Simulation summary

[r²SCAN-D4/SMD//B3LYP-D4] H₃O⁺-promoted acid hydrolysis of the Si-F bond of the halogen-etched Si model cluster SiH₂(SiH₃)-F in water, 3 further explicit waters, etchant at 1 mol/L, associative path (remark: this method missed its lab check; probably too high, as the hydronium must stay beside the bond): Gibbs energy barrier at 25 °C (largest rise from the reactants or any minimum reached first) = 70.8 kJ/mol, log10 of the Eyring rate per bond in s⁻¹ (25 °C, 1 mol/L of etchant) = 0.4
[HSE06 ΔSCF on r²SCAN+rVV10 geometries] amorphous SiO2 with 4.1 Si-CH3 per nm², Cl atom (bonded to Zr; Cl-Zr 2.41 Å; one of 2 alike) of intact adsorbed ZrCl4, coverage 0.69 per nm² (remark: its lab check passed, but had no case like this; one small patch, and a learned potential made the glass; at best metastable, as a reacted form is lower): core-level Cl 2p3/2 binding energy (from the vacuum level of the adsorbate-free surface, calibrated to one measured line) = 203.19 eV
[r²SCAN + Boltzmann transport with a constant mean free path] NiAs-type ScTe (space group P63/mmc), r2SCAN structure (remark: this method missed its lab check; without dispersion, so weakly bound layers or chains may lie too far apart; so anisotropic that a polycrystal's value can lie far from the mean): apparent carrier density from the size of the mean Hall coefficient at 295 K = 3.33 ×10²² cm⁻³, Hall mobility at 295 K per nm of mean free path = 0.943 cm²/(V s)
[CCSD(T)//ωB97X-D3(BJ)] the gas-phase dissociative ionization e⁻ + AlMe3(OMe2) → AlMe3⁺ + Me2O + 2 e⁻ (remark: not checked against measurements): thermochemical threshold energy at 0 K = 9.86 eV